Calculated properties

LAK on r2SCAN geometries gives a Zn atom (bonded to 4 O; 2.88 Å from the defect) at an O vacancy holding one H (charge +1; as H on metal; the missing O was bonded to 2 In, 1 Ga and 1 Zn; nearest metals Ga at 1.6 Å, Zn at 2.0 Å, In at 2.2 Å, In at 2.6 Å and Zn at 3.3 Å) in melt-quenched amorphous InGaZnO$_{4}$ (quench rate 3 K/ps) (remark: such values missed their lab check; a learned potential made the glass) a quadrupole coupling C_Q of ⁶⁷Zn of 17.1 MHz.